Simulation summary

- amorphous InGaZnO<sub>4</sub> cooled from the melt at 270 K/ps, Ga atom (bonded to 4 O; 2.67 Å from the defect) at an O vacancy (charge +2; the missing O was bonded to 1 Ga and 2 Zn; nearest metals Zn at 2.2 Å, Zn at 2.4 Å, Ga at 2.5 Å, Ga at 2.7 Å and Ga at 2.7 Å): LAK on r2SCAN geometries (remark: such values missed their lab check; a learned potential made the glass; includes a lasting rearrangement of the glass) ⁷¹Ga quadrupolar coupling constant C_Q -23.2 MHz